Computed values

DFT-PBEsol gives ZrTiNbN3 (P3m1) (remark: without LO-TO splitting) a highest zone-center phonon frequency of 569 cm-1. DFT-r2SCAN gives WRu$_2$Ni (P4/mmm, no. 123) (uniaxially strained by +1% along [001]) (remark: without LO-TO splitting) a highest zone-center phonon frequency of 234 cm-1. DFT-r2SCAN gives Al4PAs3 (R3m) (at 4 GPa) (remark: without LO-TO splitting) a highest zone-center phonon frequency of 464 cm-1. PET-OMat-S (machine-learned potential) gives CaZrB4 (P6/mmm) (remark: without LO-TO splitting) a highest zone-center phonon frequency of 722 cm-1. MACE-MPA-0 (machine-learned potential) gives MgInGa4S8 (F-43m) (remark: without LO-TO splitting) a highest zone-center phonon frequency of 346 cm-1. DFT-PBEsol gives Au2AsPO8 (C2) (+2.4% uniaxial strain along [010]) (remark: without LO-TO splitting) a highest zone-center phonon frequency of 1010 cm-1. DFT-r2SCAN gives Rh$_5$Cu (P4/mmm, no. 123) (under an applied pressure of 4 GPa) (remark: without LO-TO splitting) a highest zone-center phonon frequency of 261 cm-1. PET-OMat-S (machine-learned potential) gives Li4CuBr5 (R3m) (remark: without LO-TO splitting) a highest zone-center phonon frequency of 356 cm-1. DFT-HSE06 predicts that hexagonal close-packed Lu (remark: without LO-TO splitting) has a highest zone-center phonon frequency of 124 cm-1. PET-OMat-S+D3(BJ) (machine-learned potential) predicts that CdGa$_4$Bi$_4$Te (R3m, no. 160) (remark: without LO-TO splitting) has a highest zone-center phonon frequency of 191 cm-1. DFT-PBEsol gives CuAgHgSiSeTe$_3$ (P1, no. 1) (remark: without LO-TO splitting) a highest zone-center phonon frequency of 365 cm-1. DFT-r2SCAN predicts that Y$_2$Se$_3$ (C2/m, no. 12) (remark: without LO-TO splitting) has a highest zone-center phonon frequency of 225 cm-1.